DFT results

| formula | space group | system | functional | remark | result |
|---|---|---|---|---|---|
| WMoSSe₃ | Pmc2₁ | - | r²SCAN+D3(BJ) | - | formation energy -0.77 eV per atom |
| NaSrAs | F4̄3m | - | r2SCAN meta-GGA | - | theoretical widest gap near the Fermi level 1.788 eV; theoretical gap between filled and empty levels 1.788 eV |
| Ca₆InO₈ | Fm3̄m | Krᵢ⁰, 30-atom cell | r2SCAN meta-GGA | - | largest shift of a host atom 0.078 Å |
| LuCd | - | (110)-oriented slab, about 13 Å thick, with Hg for the outermost Cd | r2SCAN meta-GGA | - | theoretical band gap 0.00 eV |
| Mg₄Ga₂N | I4₁/amd | - | DFT (PBEsol) | - | bulk modulus 70 GPa |
| Ga₃AlPAs₃ | P3m1 | S_P, 1 in 4 | vdW-DF-cx | doubtful | net spin moment of the cell 0.231 μB; largest spin moment on one atom 0.030 μB |
| K₂TeBr₄ | I4/mmm | - | TM | - | volume 34.1 Å³ per atom |
| In₂CuMnS₄ | I4̄2m | Tl_In, 1 in 8 | r²SCAN+rVV10 | - | largest spin moment on one atom 4.239 μB |
| BaVAsO6 | P312 | neutral O vacancy, 27-atom cell, from the pure elements | DFT (PBEsol) | - | formation energy 2.52 eV |
| TiMn₂Sb | Fm3̄m | - | r2SCAN meta-GGA | doubtful | formation energy -0.24 eV per atom |
| Ba₂Zn₃HgAl₂Ge₂ | C2 | - | PET-OMat-S (machine-learned potential) | - | volume 23.4 Å³ per atom |
| Cu₂₁Si₂Ge | Immm | - | r2SCAN meta-GGA | - | volume 11.6 Å³ per atom |
| Ba₂OsH₆ (111) | Fm3̄m | 4.6 Å film | rVV10 | - | ionization potential 2.68 eV |
| La6CN2O3 | C2/m | neutral La vacancy (next to 3 N and 3 O), 36-atom cell, from the pure elements | r²SCAN+D3(BJ) | - | formation energy 3.06 eV |
| LaPb | I4₁/amd | - | TM | - | density of states within about 0.2 eV of the Fermi level 0.715 states/eV per atom; mean Fermi velocity 4.738 10⁵ m/s |
| In8P5As3 | Cm | Pb substituting for In (site 5 of 6), 1 in 16 | HSE06 hybrid DFT | - | theoretical widest gap near the Fermi level 0.479 eV; theoretical gap between filled and empty levels 0.000 eV |
| AuZn₂Ga (110) | P4/mmm | 9.8 Å film | HSE06 hybrid DFT | - | theoretical band gap 0.00 eV |
| RhPt₂ (001) | I4₁/amd | 5.8 Å film | HSE06 hybrid DFT | - | theoretical band gap 0.00 eV |
| IGZO (InGaZnO₄) | R3m | Bi_In, 1 in 4 | r²SCAN+rVV10 | - | substitution energy 2.21 eV |
| Sr₂MgBi₂ | Cmc2₁ | - | DD-r²SCANH | - | theoretical band gap 1.21 eV |
| Cu3Au-type PdCu₃ | - | Pt_Cu, 1 in 24 | r2SCAN meta-GGA | - | lattice constant a 3.687 Å; mean distance from the doped site to its 12 nearest neighbours 2.643 Å; change in volume per atom 1.170 % |
| Ba₃Pd₂Ga₂ (100) | Immm | 10.9 Å film | r2SCAN meta-GGA | - | surface energy 0.61 J/m² |
| TaPt2SSe5 | P3m1 | neutral Ta interstitial, 36-atom cell, from the pure elements | r²SCAN+SOC | doubtful: it includes the strain energy of another functional's geometry | formation energy 0.67 eV |
| Ir₂Pd₃ (101̄1) | R3̄m | 9.4 Å film | MGGAC | - | work function 5.00 eV |
| NiNb2S6 | C2/m | sheet, 1 layer | DFT-LDA | - | cleavage energy 0.35 J/m² |
| Al₂BAs₃ | I4̄m2 | V_B⁰, 30-atom cell, from the pure elements | DFT-LDA | doubtful: it includes the strain energy of another functional's geometry | formation energy 0.93 eV |
| RhAg₂F₈ (100) | C2/m | 14.5 Å film | PBEsol+DMFT | - | largest lasting moment of a d shell in the paramagnet 0.912 μB; largest instantaneous moment of a d shell 1.434 μB; mass enhancement of the quasiparticles 1.270 |
| YCu₄P₂ | P4₂/mnm | P_Cu⁰, 28-atom cell | r²SCAN+SOC | - | density of states within about 0.4 eV of the Fermi level 0.239 states/eV per atom |
| Y₈GeAs₃Te₃ | R3̄m | Hᵢ⁰, 30-atom cell | DFT (PBEsol) | - | density of states within about 0.4 eV of the Fermi level 0.415 states/eV per atom |
| MoRuAl₄ (010) | Cmmm | 16.9 Å film | WC | - | density of states within about 0.2 eV of the Fermi level 0.632 states/eV per atom |
| Pt₂Cu | - | (0001)-oriented slab, about 13 Å thick | DFT (PBEsol) | - | lattice constant a 2.697 Å; mean distance to the nearest neighbour 2.616 Å; height between the outermost atoms 10.85 Å |
| InCdBr3 | Pnma | (001) surface, 15.1 Å film | HSE06 hybrid DFT | - | theoretical smallest direct gap 2.943 eV |